DFT results

crystal & space group & case & method & remark & result & experiment \\
\hline
Al3Nb3N8 & Pm & - & DFT (PBEsol) & - & average volume per atom 13.2 A^3/atom & - \\
BaMnF5 & P2_12_12_1 & - & PBE+U & - & E_form -3.45 eV/atom & - \\
Ti4CN & I-4m2 & +1% biaxial strain in the (001) plane & GFN1-xTB (tight binding) & - & average volume per atom 12.6 A^3/atom & - \\
S3MoO12 & R-3 & - & DFT (PBE) & - & hole effective mass m_h* harmonically averaged over directions 1.512 m₀ & - \\
SnGeSi2O8 & Immm & - & hybrid DFT (HSE06) & - & computed E_g^dir 4.420 eV & - \\
TaV2N3 & P-6m2 & - & PET-OMat-S (machine-learned potential) & - & average volume per atom 9.4 A^3/atom & - \\
wurtzite boron phosphide & P6_3mc & under biaxial strain of +1% in the (0001) plane & RPBE & doubtful & effective mass of electrons 0.32 m₀ & unstrained BP (zincblende, F-43m): electron mass 0.67 m_e (300 K) \\
SnHf2CGe2 & P3m1 & - & r2SCAN+rVV10 & doubtful: it includes the strain energy of another functional's geometry & E_form 0.22 eV/atom & - \\
MnCo7 & P4/mmm & +4.5% uniaxial strain along [100], other dimensions held & MEAM (force field) & - & E(ε) − E(0) 17.67 meV per atom; uniaxial stress (+ tensile, − compressive) 10.91 GPa & - \\
indium monosulfide & - & 2D sheet & PBE+D4 & - & EA 4.50 eV & - \\
FePt2Ni & P4/mmm & - & DFT (PBE) & - & net magnetization 1.18 μB per atom & - \\
TaNbO5 & Pm & uniaxial [100] strain of -1.5% & DFT (PBE) & - & longest O bond length in the first coordination shell 2.211 Å; average lateral strain 0.464 % & - \\